Calculated properties

Task: estimate the HISS result for orthorhombic V3Cr5 (Cmmm, no. 65) (remark: doubtful: it relaxed to a cell whose proportions differ from the given one's by over 8%).
Answer: DOS near E_F (about ±0.4 eV) 0.495 states/eV per atom

Q: What does WC give for the (110) surface plane of tetragonal VGeO4 (I4_1md, no. 109) (6.6-Å-thick slab) (remark: doubtful: it includes the strain energy of another functional's geometry)?
A: The surface energy per unit area is 0.98 J m-2.

Task: estimate the MS1 result for tetragonal CsBr2 (I4/mmm, no. 139).
Answer: theoretical minimum vertical band gap 2.730 eV

Q: What does BEEF-vdW give for the (001) surface plane of monoclinic CoNi2Se4 (C2/m, no. 12) (10.6-Å-thick slab)?
A: The DOS near E_F (about ±0.2 eV) is 0.863 states/eV per atom.